- beta-Si3N4 in P63/m, C on Si's site next to Hf on Si's site, charge -1, spin 1/2, about Cs symmetry, nucleus: Si with 4 N at 1.69 to 1.73 Å, 2.68 Å from the atom with the most spin: r2SCAN on HSE06 geometries net spin on the atom (in its Voronoi cell) 0.026 electrons
- hydroxylated α-cristobalite SiO2(101) (single silanols, 4.9 OH/nm²), O atom (in C9H17N2O3Ti; bonded to O and C; accepting an H bond from O) of the adsorbed product of the step O-Ti(C5H5)(NMe2)2* + O3 → O-Ti(NMe2)2(C5H5O3)* (earlier: TiCp(NMe2)3 binds at O-H and loses NMe2 as HNMe2), coverage 0.61 per nm²: PBEsol ΔSCF on r2SCAN+rVV10 geometries (remark: its lab check passed, but had no case like this; the product may have lower forms; less sure, as electrons probably drifted into a level that the hole pulls down) core-level O 1s binding energy (from the vacuum level of the adsorbate-free surface, calibrated to one measured line) 539.59 eV, core-level O 1s binding-energy shift (relative to the substrate's own line) 1.65 eV
- ZrSiO4 in I41/amd, P on Si's site next to interstitial H, charge -1, spin 1/2, about C1 symmetry, nucleus: O with 1 Si at 1.61 Å and 2 Zr at 2.20 to 2.22 Å, 2.22 Å from the atom with the most spin: PBEsol on HSE06 geometries (remark: this charge is never the stable one) isotropic ¹⁷O hyperfine coupling a 4.91 MHz, axial ¹⁷O hyperfine coupling b (A∥ = a + 2b) -0.66 MHz, net spin on the atom (in its Voronoi cell) 0.021 electrons
- rearranged form of bare β-Ga2O3(010), then modified (O replaced by 2 Cl: 0.7 per nm²), recoil ejection of GaCl from the surface, kick along the outward normal to the group GaCl as a whole with ligands that it shared with its neighbours, which has 3 Ga-O and 1 Cl-Ga bonds to the surface and whose Ga lies 0.93 Å below the highest atom, 1.37 nm² cell at 0 K: r2SCAN molecular dynamics (remark: not checked against measurements; may be off, as the trajectory didn't conserve energy well; a weaker kick sends it skimming sideways, and might free it in the end; the threshold for a recoil of one of its atoms alone could be quite different) threshold recoil energy (at which the Ga leaves as GaClO) 10.0 eV
- Sn on In's site with added F near the interface of amorphous HfO2 on amorphous In2O3, 0.3 Å into the amorphous In2O3 from interface 1: HSE06 (remark: one site in one model) net spin moment (charge state +2) 0.00 μB
- amorphous multicomponent oxide with In, Ga and Zn cations in a mole ratio of 3:1:1, Ga atom (bonded to 5 O; 2.58 Å from the defect) at interstitial H (charge +1; as a hydroxyl; nearest metals Zn at 2.2 Å, In at 2.4 Å, In at 2.6 Å, Ga at 2.6 Å and In at 2.9 Å): LAK on r2SCAN geometries (remark: such values missed their lab check; a learned potential made the glass) quadrupole coupling C_Q of ⁷¹Ga -7.6 MHz
- AuAl in P21/m, rearranged defect that replaces one Au with C, cell with β = 92°: RPBE + defect scattering theory (remark: not checked against measurements; less reliable, as a host atom has left its site; another form may be the real one) residual resistivity in the dilute limit (averaged over directions) 25.1 μΩ cm per at.%
- β-Ga2O3 (C2/m) with P on 4.17% of the Ga sites (1.6×10²¹ cm⁻³), periodic array of neutral dopants, site beside 4 O, at the undoped r2SCAN lattice, site symmetry m, no spin-orbit coupling: HSE06 on r2SCAN geometries (remark: not checked against measurements) calculated band gap of the undoped host 4.149 eV